{"compound": "free-standing (111) slab of polar orthorhombic (Pca21) HfO2 with 5 cation layers", "system": "polar axis ∥ c, biaxial strain ε = +3%, uncapped", "method": "r2SCAN+rVV10", "remark": "not checked against measurements; includes the effect of the field from its faces' net charge", "surface excess stress per side of the slab, parallel to the 7.32 Å cell axis (negative if compressive) [N/m]": 1.59, "excess stress per surface transverse to the 7.32 Å cell edge (positive values tensile) [N/m]": -0.61, "excess shear stress per face along the 7.32 Å cell edge (absolute value) [N/m]": 0.23}